DFT results

optB88-vdW//rev-vdW-DF2 run on (CH3)3CN adsorbate layer on the mixed Mo–Si termination of tetragonal MoSi2(110), 1.25 nm² of surface per periodic cell (remark: not checked against measurements; a forced packing, past saturation) finished: ΔEf per adsorbate at θ = 4.0 nm⁻² (ref. CH4(g), NH3(g), H2(g)) = 2.13 eV